Simulation summary

With r2SCAN+rVV10, we obtain for rhombohedral Sb2O3F3 in R32 an enthalpy of formation of -1.82 eV atom⁻¹.

Calculations on orthorhombic intermetallic NbCu3 in Cmcm with r2SCAN yield an enthalpy of formation of 0.02 eV atom⁻¹.

With r2SCAN, we obtain for monoclinic ScTeSe in C2/m an enthalpy of formation of -1.38 eV atom⁻¹.

Calculations on SrBe(CN2)2 in I4/mcm with r2SCANh yield an enthalpy of formation of -0.76 eV atom⁻¹.

Calculations on rhombohedral silver beryllium aluminum oxide (AgBe2AlO4) in R-3m with r2SCAN yield an enthalpy of formation of -2.56 eV atom⁻¹.

With r2SCAN+U, we obtain for hexagonal copper beryllium cobalt oxide (CuBe2CoO4) in P63/mmc an enthalpy of formation of -2.04 eV atom⁻¹.

Calculations on orthorhombic titanium tungsten molybdenum oxide (TiWMo2O8) in Cmc21 with HSE06 yield an enthalpy of formation of -2.16 eV atom⁻¹.

Calculations on half-Heusler LiAlGe with r2SCAN yield an enthalpy of formation of -0.36 eV atom⁻¹.

Calculations on V4NiB4 in Immm with PBEsol yield an enthalpy of formation of -0.76 eV atom⁻¹.

Calculations on PbSi2O6 in C2/c with r2SCAN+rVV10 yield an enthalpy of formation of -2.31 eV atom⁻¹.

Calculations on cubic nickel digermanide in Fm-3m with r2SCAN yield an enthalpy of formation of -0.12 eV atom⁻¹.

Calculations on cubic hafnium zirconium nitride (Hf2ZrN4) in Fd-3m with r2SCAN yield an enthalpy of formation of -1.84 eV atom⁻¹.